Simulation summary

DFT-PBEsol predicts that PbGeO4 in #113 (lattice parameters set to SnGeO4 values) has a theoretical Eg of 0.20 eV.